First-principles data

Within PBEsol, ordered Mg$_{0.5}$Cd$_{0.25}$Zn$_{0.25}$O (C2/m, No. 12) (remark: without LO-TO splitting) is found to have an ω$_{max}$(Γ) of 538 1/cm.